Relaxed structures from a DFT study of interstitial H in amorphous In-Ti oxide (In:Ti = 5:1)

They can include metastable forms and reference structures, such as a clean host or a free molecule. Learned potentials proposed many of the starting structures, and made any amorphous part.

A periodic cell (HIn50O95Ti10, charge +1), relaxed in r2SCAN:
156
Lattice="12.5482 0 0 0 12.5482 0 0 0 12.5482" pbc="T T T"
Ti 9.486 0.972 0.048
O 1.617 1.321 0.012
O 7.339 1.352 0.194
In 1.891 8.517 0.244
In 2.705 12.065 0.181
O 11.412 1.42 0.343
O 11.018 4.921 0.332
Ti 0.421 5.387 0.347
O 8.986 6.853 0.415
In 8.38 8.909 0.361
O 1.909 6.427 0.491
O 11.74 7.469 0.645
Ti 5.34 9.434 0.569
O 11.809 10.911 0.569
In 5.887 12.463 0.732
O 3.955 8.128 0.813
O 7.027 10.552 0.807
O 9.406 2.898 0.903
O 4.092 0.979 1.048
In 7.173 5.837 1.125
O 4.366 10.858 1.056
O 6.589 8.04 1.407
O 5.023 5.726 1.512
O 9.314 0.204 1.702
In 11.279 3.135 1.877
O 3.278 3.461 1.9
In 11.425 9.339 1.875
In 12.148 12.498 1.894
In 10.308 6.27 1.956
In 7.874 2.098 2.117
O 0.288 4.58 2.108
O 9.31 9.517 2.143
O 1.68 12.11 2.092
O 1.069 8.973 2.153
O 7.026 4.005 2.423
O 6.72 0.311 2.703
In 8.164 11.201 2.69
In 3.984 7.268 2.78
In 3.241 1.148 2.924
In 5.016 4.005 2.883
O 8.284 6.319 2.967
O 11.501 1.472 3.201
O 10.303 4.511 3.326
O 2.208 6.369 3.285
O 11.122 7.694 3.311
In 2.175 10.457 3.25
In 1.951 4.291 3.443
O 3.829 9.223 3.445
O 11.809 10.914 3.476
In 7.125 7.98 3.571
O 1.702 2.216 3.715
In 0.675 7.574 3.827
O 6.817 10.008 3.867
O 4.979 2.112 4.024
O 3.559 11.952 4.094
O 8.364 2.335 4.225
In 8.262 4.645 4.307
O 5.344 6.998 4.389
O 3.904 4.593 4.593
In 6.706 0.969 4.725
In 10.08 1.079 4.694
In 5.02 10.475 4.661
O 8.582 12.096 4.668
O 1.1 9.389 4.906
In 11.389 4.603 5.16
In 10.195 7.601 5.229
Ti 12.304 10.87 5.259
O 0.997 12.242 5.26
O 0.918 4.138 5.425
O 12.243 6.568 5.408
O 8.121 7.889 5.371
In 0.691 1.892 5.468
O 6.669 4.799 5.611
O 11.126 2.576 5.78
In 4.405 2.941 5.912
O 9.693 5.627 5.915
Ti 4.525 6.123 5.9
O 10.835 9.443 5.972
O 10.951 12.093 6.026
O 5.565 12.252 5.985
O 2.822 6.829 6.07
In 3.011 12.126 6.171
O 3.715 10.18 6.254
O 2.764 1.735 6.426
In 9.159 10.897 6.358
O 6.299 2.126 6.671
In 2.21 8.873 6.727
In 1.126 5.709 6.885
O 4.506 4.569 7.221
In 7.055 7.911 7.187
O 5.119 7.195 7.29
O 0.414 10.531 7.252
In 7.112 4.022 7.473
O 8.424 9.393 7.531
O 7.971 12.318 7.47
Ti 6.343 0.434 7.649
O 0.372 1.599 7.586
O 0.696 7.644 7.71
In 10.977 2.776 8.01
O 9.106 3.749 7.998
O 11.88 4.768 7.953
In 11.671 9.051 8.046
In 11.923 12.228 8.081
In 9.852 5.717 8.2
O 2.28 12.228 8.176
Ti 2.211 1.482 8.368
O 7.666 6.218 8.383
O 10.336 0.917 8.492
O 4.012 2.04 8.71
O 5.199 11.879 8.721
O 2.119 5.359 8.8
O 2.781 9.127 8.772
O 6.082 9.182 8.811
O 10.365 7.645 8.936
O 10.527 10.663 8.942
In 4.097 4.192 9.249
O 6.756 1.27 9.357
In 4.471 8.038 9.395
O 6.352 4.153 9.455
In 8.938 9.242 9.516
In 8.742 0.32 9.587
In 1.311 7.478 9.71
O 1.593 2.481 9.778
In 1.867 10.797 9.784
In 0.571 4.386 9.873
O 0.194 9.304 10.039
Ti 6.045 10.675 9.955
Ti 4.643 0.706 10.14
O 7.798 10.959 10.059
O 0.141 12.203 10.145
O 11.472 3.088 10.237
Ti 7.183 5.843 10.227
O 9.37 5.586 10.37
O 5.47 6.477 10.491
O 3.055 12.541 10.58
O 12.528 6.22 10.835
O 7.672 7.836 10.767
H 6.786 8.247 10.789
O 8.902 2.124 10.908
O 2.984 7.564 10.89
In 6.853 2.696 11.058
In 11.378 10.733 11.076
In 0.144 1.558 11.156
O 3.633 4.419 11.24
O 5.586 12.032 11.228
O 4.859 2.108 11.304
O 5.42 9.359 11.294
In 10.618 7.077 11.358
O 9.939 9.136 11.437
O 9.826 12.249 11.365
In 9.858 3.88 11.463
O 7.283 4.732 11.827
O 2.026 10.316 11.85
O 1.014 3.963 12.02
In 3.949 6.197 12.204
In 3.072 2.793 12.45

A periodic cell (HIn50O95Ti10, charge +1), relaxed in HSE06:
156
Lattice="12.5482 0 0 0 12.5482 0 0 0 12.5482" pbc="T T T"
Ti 9.49 0.972 0.05
O 7.343 1.363 0.19
In 2.717 12.065 0.193
O 11.424 1.403 0.339
O 11.023 4.917 0.334
Ti 0.417 5.382 0.343
In 1.923 8.533 0.276
O 8.966 6.847 0.43
In 8.392 8.904 0.379
O 1.885 6.451 0.475
Ti 5.363 9.435 0.562
O 11.785 10.895 0.577
O 11.692 7.458 0.675
In 5.9 12.466 0.715
O 3.968 8.13 0.817
O 7.035 10.542 0.801
O 9.423 2.883 0.905
O 4.394 10.851 1.027
O 4.1 0.961 1.072
In 7.152 5.842 1.123
O 6.593 8.046 1.411
O 5.011 5.734 1.507
O 9.299 0.189 1.67
In 11.28 3.129 1.88
O 3.29 3.459 1.898
In 11.422 9.327 1.885
In 12.139 12.477 1.89
In 10.291 6.272 1.964
In 7.872 2.101 2.102
O 0.301 4.549 2.085
O 9.318 9.533 2.137
O 1.671 12.103 2.088
O 1.059 8.97 2.166
O 7.014 3.998 2.413
O 6.73 0.315 2.69
In 8.149 11.194 2.689
In 3.967 7.284 2.787
In 3.251 1.152 2.938
In 5.014 4.016 2.885
O 8.258 6.313 2.97
O 11.484 1.456 3.179
O 10.309 4.521 3.326
O 2.194 6.378 3.289
O 11.114 7.685 3.328
In 2.15 10.462 3.266
In 1.953 4.296 3.436
O 3.804 9.239 3.457
O 11.818 10.902 3.491
In 7.095 7.966 3.592
O 1.724 2.226 3.734
In 0.667 7.583 3.846
O 6.779 9.995 3.847
O 4.985 2.118 4.026
O 3.531 11.966 4.119
O 8.371 2.32 4.202
In 8.264 4.64 4.296
O 5.319 6.979 4.381
O 3.906 4.589 4.587
O 8.598 12.085 4.65
In 6.712 0.976 4.705
In 10.085 1.072 4.685
In 5.001 10.5 4.665
O 1.094 9.397 4.922
In 11.385 4.615 5.163
In 10.188 7.607 5.238
Ti 12.276 10.866 5.27
O 0.953 12.254 5.261
O 0.905 4.154 5.42
O 12.247 6.574 5.421
O 8.117 7.894 5.373
In 0.69 1.913 5.466
O 6.704 4.754 5.617
O 11.127 2.578 5.762
In 4.41 2.943 5.905
O 9.705 5.639 5.913
Ti 4.502 6.128 5.914
O 10.829 9.445 5.978
O 10.934 12.086 6.029
O 5.647 12.229 5.964
O 2.819 6.834 6.092
O 3.683 10.21 6.248
In 2.912 12.113 6.175
O 2.774 1.73 6.43
In 9.145 10.902 6.352
O 6.286 2.116 6.677
In 2.217 8.873 6.742
In 1.113 5.715 6.898
O 4.469 4.576 7.206
In 7.071 7.903 7.199
O 0.399 10.548 7.245
O 5.139 7.198 7.253
In 7.138 3.997 7.475
O 8.403 9.415 7.53
O 7.996 12.341 7.469
Ti 6.365 0.421 7.627
O 0.369 1.593 7.566
O 0.714 7.654 7.73
In 10.985 2.771 8
O 9.126 3.751 7.988
O 11.877 4.759 7.96
In 11.685 9.057 8.052
In 11.919 12.227 8.094
In 9.854 5.715 8.21
O 2.27 12.254 8.205
Ti 2.203 1.498 8.353
O 7.674 6.212 8.386
O 10.353 0.924 8.515
O 3.989 2.043 8.743
O 5.237 11.89 8.72
O 2.101 5.345 8.803
O 2.785 9.146 8.782
O 6.064 9.188 8.812
O 10.36 7.651 8.887
O 10.547 10.648 8.96
In 4.096 4.188 9.241
O 6.772 1.278 9.341
O 6.348 4.157 9.435
In 4.469 8.064 9.417
In 8.956 9.234 9.503
In 8.742 0.34 9.591
In 1.3 7.487 9.733
O 1.565 2.469 9.752
In 1.869 10.801 9.813
In 0.564 4.388 9.877
O 0.203 9.313 10.042
Ti 6.075 10.678 9.951
O 7.814 10.951 10.03
Ti 4.66 0.693 10.137
O 11.487 3.08 10.245
Ti 7.163 5.851 10.221
O 0.138 12.194 10.158
O 9.388 5.58 10.379
O 5.468 6.482 10.466
O 3.112 12.486 10.602
O 7.678 7.819 10.735
O 12.513 6.23 10.837
H 6.803 8.243 10.773
O 8.899 2.142 10.916
O 2.989 7.56 10.882
In 6.855 2.703 11.043
In 11.364 10.732 11.083
In 0.153 1.547 11.156
O 3.663 4.408 11.241
O 5.635 12.039 11.209
O 4.878 2.081 11.308
O 5.455 9.368 11.298
In 10.601 7.062 11.387
O 9.932 9.117 11.432
O 9.82 12.263 11.361
In 9.887 3.872 11.453
O 7.25 4.756 11.81
O 2.015 10.317 11.877
O 1.027 3.996 12.008
In 3.926 6.19 12.204
O 1.656 1.328 12.519
In 3.109 2.784 12.455

A periodic cell (HIn50O95Ti10, charge +1), relaxed in r2SCAN:
156
Lattice="12.5482 0 0 0 12.5482 0 0 0 12.5482" pbc="T T T"
Ti 9.495 0.974 0.037
In 8.297 8.937 0.15
O 7.36 1.347 0.196
In 2.79 12.096 0.197
O 11.425 1.384 0.319
In 2.011 8.574 0.255
O 11.014 4.934 0.364
Ti 0.435 5.441 0.416
O 1.911 6.465 0.536
O 8.999 6.911 0.463
O 11.735 10.846 0.549
O 11.733 7.461 0.736
Ti 5.347 9.442 0.682
O 7.057 10.596 0.824
In 5.892 12.476 0.766
O 9.43 2.893 0.887
O 4.001 8.097 0.923
O 4.106 1.004 1.112
In 7.205 5.836 1.143
O 4.341 10.86 1.209
O 6.644 8.043 1.413
O 5.08 5.708 1.563
O 9.346 0.217 1.707
In 11.329 3.135 1.825
O 3.28 3.486 1.921
In 11.416 9.317 1.918
In 12.183 12.456 1.854
In 10.338 6.265 2.015
In 7.914 2.099 2.121
O 1.123 8.998 2.129
O 9.198 9.418 2.144
O 1.72 12.079 2.105
O 0.297 4.636 2.187
O 7.056 3.992 2.467
O 6.754 0.353 2.715
In 8.205 11.265 2.697
In 5.034 3.947 2.9
In 4.19 7.226 2.9
In 3.277 1.08 3.005
O 8.331 6.28 2.989
O 11.565 1.482 3.129
In 2.334 10.413 3.216
O 10.351 4.465 3.311
O 2.338 6.377 3.332
In 7.672 8.239 3.334
O 11.155 7.707 3.374
O 11.733 10.93 3.427
In 1.991 4.296 3.477
O 3.951 9.16 3.552
O 1.811 2.22 3.829
In 0.759 7.56 3.8
O 6.879 10.049 3.869
O 5.018 2.089 4.086
O 8.419 2.347 4.239
O 3.636 11.89 4.162
In 8.369 4.565 4.298
In 10.182 1.106 4.648
O 3.939 4.556 4.628
O 5.37 6.899 4.68
O 8.657 12.165 4.686
In 6.771 0.948 4.752
O 1.11 9.41 4.845
In 5.111 10.371 4.831
In 11.472 4.555 5.11
Ti 12.29 10.851 5.19
O 0.986 12.236 5.229
O 8.26 7.883 5.342
O 12.303 6.538 5.395
In 10.372 7.569 5.409
O 0.989 4.144 5.489
In 0.805 1.896 5.592
O 11.22 2.56 5.791
O 6.948 4.776 5.817
O 9.76 5.552 5.881
O 10.803 9.543 5.885
In 4.356 2.888 5.975
Ti 4.218 6.107 5.981
O 5.729 12.15 6.007
O 11.058 12.181 6.029
O 2.614 6.914 6.103
In 2.924 12.048 6.196
O 3.69 10.143 6.333
O 2.837 1.595 6.548
In 6.941 6.801 6.489
H 8.135 8.959 6.49
In 9.295 11.091 6.505
O 6.26 2.072 6.702
In 2.073 8.933 6.777
In 1.049 5.705 6.994
O 4.309 4.564 7.216
O 7.996 9.634 7.203
O 0.376 10.441 7.188
O 5.044 7.095 7.342
O 8.045 12.463 7.549
In 7.228 3.731 7.639
Ti 6.324 0.348 7.665
O 0.459 1.646 7.69
O 0.581 7.64 7.78
O 11.913 4.753 8.024
In 12.091 12.242 8.04
In 11.099 2.715 8.063
O 9.221 3.63 8.056
In 11.593 9.069 8.066
O 2.05 12.135 8.127
In 9.881 5.634 8.17
O 10.01 7.72 8.184
O 7.668 6.059 8.337
O 10.466 0.853 8.592
Ti 2.337 1.412 8.633
O 10.293 10.614 8.731
O 4.049 2.146 8.775
O 2.732 9.074 8.808
O 5.193 11.901 8.765
O 2.106 5.472 8.902
O 6.005 9.273 8.93
In 8.605 9.104 9.215
In 4.188 4.382 9.323
O 6.722 1.253 9.44
In 4.493 8.004 9.357
O 6.346 4.068 9.478
In 8.768 0.298 9.592
In 1.321 7.507 9.755
In 1.86 10.806 9.783
O 1.599 2.529 9.872
In 0.603 4.42 9.979
O 0.109 9.321 10.03
Ti 5.993 10.647 10.07
O 7.762 10.922 10.079
Ti 4.746 0.83 10.164
Ti 7.215 6.019 10.213
O 0.082 12.134 10.174
O 2.978 0.279 10.277
O 11.514 3.092 10.287
O 9.54 5.622 10.315
O 5.322 6.331 10.342
O 7.682 7.706 10.634
O 8.929 2.123 10.911
O 12.521 6.274 10.895
O 2.985 7.648 10.981
In 11.261 10.682 11.036
In 0.139 1.504 11.142
In 6.89 2.762 11.106
O 9.865 9.058 11.232
O 3.571 4.445 11.3
O 5.308 12.021 11.331
O 4.899 2.16 11.409
In 9.884 3.897 11.44
O 9.784 12.209 11.381
In 10.597 7.054 11.497
O 5.412 9.381 11.461
O 7.356 4.823 11.809
O 2.135 10.392 11.81
O 1 3.983 12.126
In 3.953 6.217 12.247
O 1.639 1.282 12.54
In 3.049 2.812 12.482

A periodic cell (HIn50O95Ti10, charge +1), relaxed in HSE06:
156
Lattice="12.5482 0 0 0 12.5482 0 0 0 12.5482" pbc="T T T"
Ti 9.501 0.974 0.043
O 7.37 1.356 0.194
In 8.318 8.953 0.217
In 2.794 12.1 0.229
O 11.439 1.374 0.313
In 2.041 8.597 0.253
O 11.021 4.927 0.367
Ti 0.435 5.437 0.395
O 1.886 6.493 0.512
O 8.967 6.908 0.465
O 11.708 10.834 0.551
O 11.682 7.453 0.742
Ti 5.371 9.45 0.699
In 5.901 12.488 0.744
O 9.448 2.88 0.898
O 4.012 8.105 0.91
O 7.075 10.612 0.853
O 4.114 0.997 1.135
In 7.176 5.851 1.144
O 4.373 10.871 1.187
O 6.649 8.063 1.443
O 5.061 5.728 1.569
O 9.337 0.2 1.681
In 11.331 3.129 1.839
O 3.299 3.477 1.937
In 11.418 9.305 1.915
In 12.156 12.432 1.858
In 10.32 6.265 2.005
In 7.908 2.112 2.107
O 0.317 4.599 2.15
O 1.122 8.995 2.12
O 1.697 12.072 2.099
O 9.196 9.422 2.186
O 7.04 3.997 2.466
O 6.754 0.378 2.706
In 8.182 11.276 2.699
In 5.029 3.978 2.928
In 4.159 7.245 2.895
In 3.291 1.101 3.022
O 8.322 6.287 2.989
O 11.539 1.462 3.112
In 2.295 10.421 3.234
O 10.364 4.481 3.316
O 2.32 6.375 3.332
O 11.157 7.697 3.367
In 7.668 8.248 3.358
O 11.738 10.908 3.439
In 1.983 4.291 3.472
O 3.931 9.185 3.535
O 1.817 2.221 3.848
In 0.751 7.564 3.8
O 6.864 10.053 3.885
O 5.018 2.107 4.104
O 8.427 2.349 4.217
O 3.597 11.907 4.171
In 8.377 4.565 4.276
In 10.183 1.111 4.648
O 3.915 4.538 4.644
In 6.768 0.974 4.736
O 5.328 6.858 4.654
O 8.657 12.179 4.663
O 1.095 9.409 4.845
In 5.082 10.407 4.812
In 11.463 4.564 5.13
Ti 12.265 10.852 5.206
O 0.942 12.237 5.233
O 12.301 6.547 5.392
In 10.371 7.569 5.379
O 8.249 7.881 5.359
O 0.971 4.157 5.486
In 0.811 1.914 5.605
O 11.226 2.558 5.776
O 6.978 4.752 5.801
O 9.769 5.575 5.882
O 10.777 9.53 5.9
In 4.357 2.88 5.999
Ti 4.206 6.098 5.971
O 5.776 12.153 5.987
O 11.023 12.158 6.029
O 2.617 6.911 6.119
In 2.856 12.04 6.202
O 3.654 10.159 6.302
In 9.251 11.083 6.441
In 6.952 6.756 6.479
O 2.844 1.581 6.563
H 8.159 8.928 6.563
O 6.272 2.068 6.707
In 2.062 8.929 6.774
In 1.038 5.716 6.997
O 4.31 4.568 7.215
O 0.347 10.441 7.17
O 5.062 7.092 7.297
O 8.062 9.615 7.261
O 8.058 12.44 7.549
Ti 6.348 0.337 7.647
In 7.259 3.719 7.633
O 0.449 1.626 7.677
O 0.582 7.645 7.786
O 9.249 3.628 8.024
O 11.912 4.744 8.021
In 11.109 2.702 8.059
In 11.602 9.064 8.08
O 2.016 12.129 8.137
In 12.082 12.235 8.056
In 9.885 5.632 8.187
O 7.683 6.013 8.31
O 10.055 7.704 8.296
O 10.464 0.849 8.593
Ti 2.35 1.405 8.645
O 4.048 2.161 8.782
O 2.713 9.07 8.793
O 10.359 10.59 8.845
O 5.224 11.937 8.757
O 2.089 5.48 8.904
O 5.897 9.328 8.926
In 4.213 4.386 9.324
In 4.466 7.983 9.293
In 8.67 9.11 9.264
O 6.752 1.258 9.427
O 6.363 4.055 9.461
In 8.768 0.302 9.595
O 1.588 2.523 9.836
In 1.31 7.505 9.765
In 1.854 10.8 9.79
In 0.606 4.42 9.968
O 0.135 9.324 10.049
Ti 4.767 0.839 10.142
Ti 6.001 10.648 10.079
O 7.763 10.907 10.056
O 3.011 0.296 10.229
Ti 7.191 6.005 10.191
O 0.088 12.136 10.188
O 11.541 3.075 10.284
O 9.534 5.582 10.335
O 5.298 6.322 10.262
O 7.676 7.668 10.549
O 8.933 2.14 10.925
O 12.5 6.272 10.893
O 2.99 7.66 10.966
In 11.246 10.684 11.025
In 0.164 1.496 11.146
In 6.904 2.776 11.101
O 3.611 4.44 11.309
O 9.846 9.047 11.287
O 5.314 12.032 11.311
O 4.927 2.149 11.404
In 9.939 3.871 11.435
O 9.772 12.224 11.382
In 10.567 7.037 11.5
O 5.513 9.4 11.506
O 7.271 4.86 11.806
O 2.167 10.411 11.811
O 1.021 4.015 12.099
In 3.926 6.226 12.236
O 1.695 1.298 12.5
In 3.104 2.811 12.494

A periodic cell (HIn50O95Ti10, charge -1), relaxed in r2SCAN:
156
Lattice="12.5482 0 0 0 12.5482 0 0 0 12.5482" pbc="T T T"
Ti 9.472 0.977 0.048
O 1.621 1.309 0.02
O 7.353 1.383 0.18
In 2.692 12.05 0.206
In 1.851 8.502 0.251
In 8.324 8.885 0.278
O 11.408 1.425 0.356
O 11.021 4.913 0.359
Ti 0.422 5.37 0.366
O 9.001 6.847 0.409
O 1.912 6.402 0.541
Ti 5.31 9.45 0.534
O 11.804 10.91 0.586
O 11.746 7.469 0.652
In 5.893 12.483 0.707
O 3.933 8.152 0.827
O 6.988 10.541 0.769
O 9.404 2.905 0.913
O 4.086 0.98 1.058
In 7.155 5.842 1.108
O 4.358 10.874 1.059
O 6.567 8.032 1.362
O 4.986 5.737 1.507
O 9.302 0.189 1.685
In 11.267 3.14 1.902
O 3.268 3.441 1.923
In 11.396 9.327 1.876
In 12.117 12.49 1.916
In 10.297 6.287 1.967
O 9.289 9.539 2.027
In 7.856 2.125 2.115
O 0.285 4.561 2.131
O 1.654 12.117 2.109
O 1.046 8.966 2.174
O 6.994 4.027 2.402
O 6.699 0.329 2.665
In 8.164 11.194 2.702
In 3.918 7.279 2.773
In 3.234 1.171 2.935
In 4.999 4.038 2.899
O 8.261 6.336 2.944
O 11.463 1.464 3.213
O 10.3 4.542 3.338
O 2.16 6.375 3.308
O 11.083 7.709 3.348
In 2.148 10.464 3.265
In 1.936 4.29 3.473
In 7.052 7.979 3.546
O 3.806 9.235 3.465
O 11.812 10.88 3.509
O 1.659 2.204 3.706
O 6.749 10.011 3.8
In 0.645 7.602 3.886
O 4.971 2.127 4.029
O 3.523 11.975 4.112
O 8.364 2.437 4.204
In 8.247 4.708 4.33
O 5.3 6.942 4.329
O 3.87 4.572 4.601
O 8.494 12.282 4.62
In 6.704 1.016 4.702
In 10.053 1.131 4.733
H 9.157 9.756 4.66
In 4.994 10.512 4.661
O 1.161 9.413 4.934
In 11.392 4.654 5.166
In 10.047 7.751 5.237
Ti 12.274 10.81 5.298
O 0.959 12.239 5.308
O 12.286 6.555 5.437
O 7.943 7.644 5.365
In 0.684 1.889 5.481
O 0.92 4.119 5.451
O 6.635 4.737 5.624
O 11.131 2.604 5.785
In 4.438 2.95 5.941
O 9.721 5.707 5.923
Ti 4.514 6.126 5.907
O 10.892 12.028 6.016
O 5.586 12.246 5.955
O 2.813 6.841 6.063
O 11.133 9.316 6.07
In 9.079 10.803 6.155
In 2.94 12.118 6.19
O 3.725 10.206 6.282
O 2.773 1.75 6.419
O 6.327 2.094 6.673
In 2.255 8.867 6.768
In 1.144 5.711 6.899
O 4.449 4.596 7.218
In 7.041 7.891 7.221
O 5.105 7.207 7.251
O 0.499 10.571 7.371
In 7.153 4.002 7.494
O 8.61 9.214 7.462
O 7.97 12.159 7.451
Ti 6.379 0.368 7.623
O 0.369 1.585 7.594
O 0.75 7.647 7.744
O 9.163 3.753 7.93
In 11.017 2.774 8.025
O 11.922 4.765 7.981
In 11.721 9.045 8.114
In 11.888 12.21 8.085
In 9.885 5.724 8.193
O 2.363 12.284 8.235
Ti 2.25 1.529 8.366
O 7.695 6.198 8.375
O 10.314 0.919 8.463
O 4.028 2.074 8.743
O 5.223 11.864 8.72
O 2.136 5.388 8.838
O 2.834 9.136 8.818
O 6.125 9.204 8.763
O 10.443 7.603 9.019
O 10.549 10.641 9.011
O 6.818 1.236 9.312
In 4.219 4.345 9.299
O 6.378 4.095 9.425
In 4.525 8.104 9.523
In 8.929 9.17 9.504
In 8.758 0.262 9.577
In 1.34 7.445 9.733
O 1.59 2.461 9.797
In 1.865 10.8 9.791
In 0.608 4.373 9.901
Ti 6.076 10.665 9.958
Ti 4.664 0.713 10.13
O 0.221 9.268 10.094
O 7.839 10.903 10.073
O 11.497 3.066 10.241
O 0.142 12.193 10.159
Ti 7.263 6.036 10.265
O 5.329 6.354 10.344
O 9.428 5.52 10.353
O 3.12 12.502 10.638
O 7.701 7.726 10.722
O 8.922 2.122 10.897
O 0.004 6.195 10.876
In 6.883 2.732 11.008
O 2.95 7.595 10.973
In 11.372 10.714 11.091
In 0.148 1.538 11.171
O 5.287 9.42 11.249
O 5.678 12.062 11.201
O 4.902 2.091 11.317
O 3.591 4.391 11.271
In 10.617 7.062 11.345
O 9.933 9.12 11.433
O 9.834 12.254 11.371
In 9.896 3.857 11.472
O 7.243 4.803 11.81
O 1.984 10.32 11.876
O 1.001 3.937 12.049
In 3.935 6.18 12.208
In 3.094 2.76 12.464

A periodic cell (HIn50O95Ti10, charge -1), relaxed in HSE06:
156
Lattice="12.5482 0 0 0 12.5482 0 0 0 12.5482" pbc="T T T"
Ti 9.475 0.973 0.052
O 7.363 1.387 0.175
In 2.709 12.054 0.214
O 11.42 1.405 0.349
In 1.889 8.519 0.279
In 8.34 8.882 0.313
O 11.024 4.904 0.361
Ti 0.415 5.368 0.361
O 8.979 6.842 0.421
O 1.885 6.421 0.54
Ti 5.333 9.457 0.545
O 11.784 10.892 0.591
O 11.695 7.456 0.675
In 5.91 12.486 0.692
O 3.948 8.158 0.837
O 6.997 10.531 0.765
O 9.422 2.883 0.915
O 4.385 10.872 1.047
O 4.095 0.964 1.082
In 7.133 5.85 1.104
O 6.573 8.037 1.372
O 4.972 5.739 1.491
O 9.294 0.167 1.652
In 11.27 3.133 1.901
O 3.278 3.44 1.915
In 11.393 9.315 1.888
In 12.111 12.468 1.913
In 10.282 6.285 1.97
O 9.296 9.552 2.042
In 7.853 2.132 2.098
O 0.299 4.531 2.107
O 1.649 12.105 2.101
O 1.04 8.96 2.181
O 6.975 4.02 2.38
O 6.711 0.338 2.649
In 8.154 11.191 2.716
In 3.907 7.296 2.778
In 4.995 4.044 2.891
O 8.241 6.323 2.947
In 3.247 1.166 2.953
O 11.454 1.45 3.187
O 10.315 4.551 3.335
O 2.158 6.378 3.314
In 2.12 10.467 3.283
O 11.084 7.695 3.359
In 1.938 4.29 3.463
O 3.778 9.247 3.486
O 11.824 10.864 3.519
In 7.038 7.97 3.569
O 1.692 2.212 3.731
O 6.706 10.002 3.776
In 0.646 7.607 3.899
O 4.978 2.126 4.031
O 3.489 11.983 4.145
O 8.373 2.444 4.176
In 8.252 4.697 4.316
O 5.295 6.907 4.289
O 3.874 4.553 4.589
O 8.5 12.311 4.601
In 6.715 1.028 4.684
In 10.064 1.132 4.716
H 9.124 9.814 4.659
In 4.973 10.537 4.669
O 1.154 9.413 4.952
In 11.393 4.657 5.167
In 10.062 7.733 5.239
Ti 12.242 10.803 5.312
O 0.906 12.252 5.296
O 0.912 4.127 5.447
O 12.3 6.548 5.439
O 7.974 7.688 5.368
In 0.69 1.907 5.487
O 6.671 4.72 5.628
O 11.135 2.601 5.769
In 4.428 2.938 5.934
O 9.735 5.708 5.923
Ti 4.518 6.111 5.893
O 5.668 12.223 5.934
O 10.871 12.016 6.01
O 2.824 6.83 6.084
O 11.12 9.3 6.07
In 9.051 10.819 6.155
In 2.822 12.087 6.203
O 3.696 10.23 6.285
O 2.779 1.729 6.437
O 6.313 2.09 6.669
In 2.286 8.839 6.775
In 1.14 5.715 6.905
O 5.162 7.205 7.138
O 4.435 4.589 7.204
In 7.068 7.891 7.236
O 0.464 10.594 7.336
O 7.988 12.199 7.446
In 7.167 3.988 7.491
O 8.571 9.261 7.489
Ti 6.391 0.365 7.598
O 0.366 1.579 7.583
O 0.766 7.658 7.753
O 9.174 3.754 7.925
In 11.021 2.769 8.017
O 11.918 4.756 7.986
In 11.733 9.048 8.11
In 11.883 12.21 8.098
In 9.885 5.718 8.205
O 2.335 12.29 8.26
Ti 2.247 1.53 8.369
O 7.705 6.194 8.375
O 10.328 0.923 8.485
O 5.257 11.876 8.717
O 4.007 2.064 8.776
O 2.117 5.388 8.843
O 2.834 9.14 8.835
O 6.082 9.201 8.775
O 10.442 7.607 8.993
O 10.572 10.624 9.027
O 6.826 1.246 9.299
In 4.224 4.359 9.289
O 6.372 4.096 9.406
In 8.949 9.169 9.508
In 8.75 0.291 9.58
In 4.513 8.15 9.617
In 1.327 7.452 9.747
O 1.565 2.457 9.772
In 1.868 10.801 9.821
In 0.6 4.376 9.9
Ti 6.098 10.671 9.946
O 7.845 10.904 10.034
Ti 4.685 0.705 10.13
O 0.233 9.282 10.089
O 11.508 3.061 10.246
O 0.14 12.187 10.174
Ti 7.246 6.043 10.257
O 5.316 6.36 10.313
O 9.438 5.517 10.365
O 3.168 12.47 10.647
O 7.7 7.707 10.695
O 8.915 2.144 10.904
O 12.537 6.206 10.877
In 6.884 2.746 10.997
O 2.933 7.59 10.993
In 11.359 10.717 11.096
In 0.157 1.531 11.169
O 5.711 12.062 11.188
O 4.925 2.068 11.326
O 3.617 4.376 11.268
O 5.312 9.439 11.269
In 10.599 7.053 11.362
O 9.922 9.108 11.437
O 9.822 12.268 11.361
In 9.922 3.85 11.463
O 7.211 4.828 11.797
O 1.99 10.324 11.899
O 1.01 3.971 12.035
In 3.899 6.159 12.22
O 1.659 1.316 12.529
In 3.132 2.75 12.467
